| Crystal | Symmetry | Theory | Remark | Formation energy [eV per atom] |
|---|---|---|---|---|
| TiSn3Te8 | P-3m1 | PBE+D3(BJ) | - | -0.24 |
| ReMoO6 | P4/mmm | DFT (PBE) | doubtful | -1.77 |
| PtZn3SiS2 | R-3m | DFT (PBEsol) | - | 0.12 |
| Pt5ZnAs | P4/mmm | MACE-MPA-0 (machine-learned potential) | - | -0.33 |
| Hf3InN4 | Pm-3m | DFT (PBEsol) | - | -1.30 |
| ordered Hf0.5Zr0.5WMo | Imm2 | PET-MAD-S 1.6 (machine-learned potential) | - | -0.14 |
| Ba2LaTaO6 | R-3 | DFT (PBEsol) | - | -3.17 |
| VPb2 | P6222 | DFT (PBEsol) | - | 0.52 |
| VPBr | P-6m2 | PBE+D3(BJ) | - | -0.30 |
| LaAl2Ge2 | P-3m1 | PET-OMat-S (machine-learned potential) | - | -0.49 |
| Ni2AgGe | Fm-3m | DFT (PBEsol) | - | -0.06 |
| Au2PbSnTe4 | I-4 | PET-OMAD-S (machine-learned potential) | - | 0.00 |